- fluorite-type CoSi2 in Fm-3m, (111) surface, 15.4 Å film: DFT (PBEsol) surface energy 1.73 J m⁻²
- CaCdS$_{2}$O$_{8}$(010) in Amm2, film 6.9 angstroms in thickness: PET-OMAD-S (machine-learned potential) surface energy 0.23 J m⁻²
- Pd4Co2Si3 in Amm2, (010) surface, 5.2 Å film: DFT (PBEsol) surface energy 2.22 J m⁻²
- Li$_{4}$CaN$_{2}$(110) in I4$_{1}$/amd, film 5.3 angstroms in thickness: PBE+D3 (remark: doubtful: it includes the strain energy of another functional's geometry) surface energy 1.64 J m⁻²
- PtNiGe$_{2}$(010) in P2$_{1}$/m, film 3.6 angstroms in thickness: r2SCAN meta-GGA (remark: doubtful: it includes the strain energy of another functional's geometry) surface energy 1.04 J m⁻²
- MnFePtGa(110) in F$\bar{4}$3m, film 8.5 angstroms in thickness: DFT (PBEsol) (remark: doubtful: it includes the strain energy of another functional's geometry) surface energy 2.07 J m⁻²
- lautite (CuAsS) in Pnma, (010) surface plane, film 7.7 angstroms in thickness: MACE-MPA-0 (machine-learned potential) surface energy 0.28 J m⁻²
- MoPt2-type VPt$_{2}$(010), film 9.4 angstroms in thickness: DFT (PBEsol) surface energy 3.11 J m⁻²